Simulation summary

With r2SCAN+D4, we obtain for AsCl3 (space group Pnma) (species: Cl2) a decomposition energy per Cl₂ released of 2.37 eV per molecule and a mass loss as Cl₂ in the first decomposition step of 58.7 %.

With r2SCAN+rVV10, we obtain for Ni1 S2 Zn1 (space group Pc) a mean atomic volume of 18.2 A^3/atom.

With r2SCAN+rVV10, we obtain for KLi3S2 (space group P4/nmm) a magnetic moment per atom of 0.00 Bohr magnetons per atom.

Calculations on Ba3 Cl2 O5 Yb2 (space group I4/mmm) with r2SCAN+rVV10 (remark: the magnetic order is undecided) yield a maximum magnetic moment on an individual atom of 0.92 μB, a volume magnetization μ0M of 0.00 T and an energy of the lowest non-ferromagnetic order relative to the ferromagnetic state of -1 meV per magnetic atom.

Calculations on Ac2NiTcO6 (space group P21/c) with r2SCAN+U yield a D_calc of 9.02 g/cm3.

With PET-OMat, harmonic (on a structure that the potential relaxed and DFT didn't), we obtain for Na3VO4 (space group I-42m) a lowest Γ-point optical phonon frequency from a machine-learned potential (negative if imaginary) of 133 1/cm, a maximum phonon frequency at Γ from a machine-learned interatomic potential (no NAC) of 791 1/cm, a lowest vibrational wavenumber among modes that double the unit cell (machine-learned force field, negative when imaginary) of 53 1/cm, a wavenumber of the largest imaginary mode from a machine-learned force field (written as negative, 0 if absent) of 0 1/cm, a highest phonon wavenumber calculated with a machine-learning force field of 845 1/cm and an average vibrational frequency calculated with a machine-learned force field of 319 1/cm.

Calculations on La1 Mg1 O6 Re1 Sr1 (space group P2₁) with r2SCAN yield a formation energy per atom of -2.85 eV/atom.

Calculations on Ca1 In2 Te4 (space group I-4) with r2SCAN yield a D_calc of 4.66 g/cm3 and a cohesive energy Ec of 3.08 eV/atom.